Simulation summary

Within DFT-HSE06, $\mathrm{Pt_{Zr}}$ in monoclinic zirconium(IV) oxide (P2$_{1}$/c, #14) (charge +2, spin 1, about C1 symmetry) (remark: a lower, rearranged state exists) is found to have a summed spin population Σρ(O) of 1.48 electrons, a summed spin population Σρ(Pt) of 0.54 electrons and a summed spin population Σρ(Zr) of -0.02 electrons. Rh on Ti's site in tetragonal SrTiO3 (I4/mcm) (charge +1, spin 1, about C1 symmetry) was studied in DD-PBE0 on HSE06 geometries (remark: some of the distortion may be the host's own), where its summed spin population Σρ(O) equals 0.90 electrons, its summed spin population Σρ(Rh) equals 1.10 electrons, its summed spin population Σρ(Sr) equals 0.01 electrons and its summed spin population Σρ(Ti) equals -0.01 electrons. Within r2SCAN on HSE06 geometries, vanadium at the zinc position in ZnO (zinc monoxide) (charge +1, spin 1, about C3v symmetry) is found to have a summed spin population Σρ(O) of 0.13 electrons, a summed spin population Σρ(V) of 1.83 electrons and a summed spin population Σρ(Zn) of 0.04 electrons. Vanadium at the titanium position in rutile titanium(IV) oxide (P4$_{2}$/mnm, #136) (charge -1, spin 1, about D2h symmetry) was studied in r2SCAN on HSE06 geometries, where its summed spin population Σρ(O) equals 0.06 electrons, its summed spin population Σρ(Ti) equals 0.23 electrons and its summed spin population Σρ(V) equals 1.71 electrons. The $\mathrm{P_{Si}}$-$\mathrm{V_{Zr}}$ complex in zircon-type ZrSiO$_{4}$ (charge 0, spin 1/2, about C1 symmetry) was studied in DFT-HSE06 (remark: this charge is never the stable one), where its summed spin population Σρ(O) equals 1.01 electrons, its summed spin population Σρ(P) equals 0.00 electrons, its summed spin population Σρ(Si) equals -0.01 electrons and its summed spin population Σρ(Zr) equals -0.01 electrons.